Simulation summary

- TiNb2Al9 in Fmmm, orthorhombic, at a pressure of 5 GPa: r2SCAN+SOC volume per atom 15.2 A^3/atom
- magnesium hexafluorostannate (MgSnF6) in Fm-3m, cubic, at a pressure of 16 GPa: r2SCAN meta-GGA volume per atom 13.3 A^3/atom